crystal; space group; case; theory; remark; result
hydroxylated m-HfO2(-111) (2.3 terminal OH and 2.3 μ-OH per nm²); -; "band of the antisymmetric deformation of CH3 bonded to C (mixed with the scissor of CH2 bonded to two C; 2 modes per cell) at the reacting site after the step O-H* + Si(nPr)Cl3 → O-Si(nPr)Cl2* + HCl, 1.3 nm² surface cell"; rev-vdW-DF2; "such values missed their lab check in r2SCAN+rVV10; the product may have lower forms"; intensity-weighted centroid of the harmonic frequencies 1445 cm⁻¹
2H-WSe2; P63/mmc; P replacing Se (P_Se), 2H polytype, at the measured lattice, charge -1, C3v symmetry, local vibrational mode: the 2nd highest of 2, 2-fold degenerate; HSE06; -; ν_harm 345 cm⁻¹
α-quartz SiO2(0001) with 9.7 geminal SiOH/nm²; -; band of the symmetric Hf-Cl stretch of Cl bonded to Hf (one mode per cell) at the reacting site after the step O-H* + HfCl4 → O-HfCl3* + HCl, 1.4 nm² surface cell; GGA-PBEsol; "such values missed their lab check in r2SCAN+rVV10; the product may have lower forms; less sure, as it couples to atoms that were held"; ν̃_harm 356 cm⁻¹
hexagonal La2O3; P-3m1; Hf on La's site next to N on O's site, charge 0, at a 4-fold site of O, C3v symmetry, local vibrational mode: the highest of 3, mainly a stretch of Hf-N; HSE06 at r²SCAN's lattice; its lab check passed, but had no case like this; ν_harm 771 cm⁻¹
GaN(10-10) surface with each top-layer Ga capped by one NH2 and each top-layer N by one H; -; band of the rock of NH2 bonded to Ga (4 modes per cell) at the reacting site before the step N-H* + HfCl4 → N-HfCl3* + HCl, 1.0 nm² surface cell; r²SCAN+rVV10; -; "intensity-weighted centroid of the harmonic frequencies 847 cm⁻¹; harmonic wavenumber with deuterium substituted for hydrogen 622 cm⁻¹"
clean monoclinic ZrO2(-111) surface; -; band of the Mo-O stretch of O bonded to Mo and two Zr (one mode per cell) at the reacting site after the step MoO2Cl2 → MoO2Cl* + Cl*, 1.3 nm² surface cell; r²SCAN+rVV10; "such values missed their lab check in r2SCAN+rVV10; the product may have lower forms"; ν̃_harm 725 cm⁻¹
Ru(0001), with a quarter layer of O in hcp hollows (2×2); -; band of the symmetric Ru-O stretch of O bonded to Al and three Ru (one mode per cell) at the reacting site after the step AlMe3 → AlMe2* + Me*, 1.0 nm² cell; rev-vdW-DF2; "such values missed their lab check in r2SCAN+rVV10; the product may have lower forms"; ν̃_harm 424 cm⁻¹
In1 P1; -; Si-vacancy pair (Si_In–V_In), charge -1, C1 symmetry, local vibrational mode: the highest of 7, mainly a stretch of P-Si; RPBE at r²SCAN's lattice; -; harmonic wavenumber for a supercell of 64 lattice sites with single-k-point sampling 443 cm⁻¹
Ga1 P1; -; Si-vacancy pair (Si_Ga–V_Ga), charge 0, Cs symmetry, local vibrational mode: the 3rd highest of 4; RPBE at r²SCAN's lattice; the ground state's spin is unsure; harmonic wavenumber for a supercell of 64 lattice sites with single-k-point sampling 436 cm⁻¹
α-quartz GeO2; -; Hf-P pair (Hf_Ge–P_Ge), charge +1, C1 symmetry, local vibrational mode: the highest of 9, mainly a stretch of O-P; PBEsol at r²SCAN's lattice; its lab check passed, but had no case like this; ν_harm 1097 cm⁻¹
bare Cu(110); -; band of the symmetric Cu-O stretch of O bonded to two Cu and Mo (one mode per cell) at the reacting site after the step MoO2Cl2 → MoO2Cl* + Cl*, 1.1 nm² cell; GGA-PBEsol; "such values missed their lab check in r2SCAN+rVV10; the product may have lower forms"; ν̃_harm 311 cm⁻¹
rhombohedral LaAlO3; -; H-H pair (H_i–H_i), charge +2, Ci symmetry, local vibrational mode: the 5th highest of 5, shared by the defect's H and H; r²SCAN; -; ν_harm 886 cm⁻¹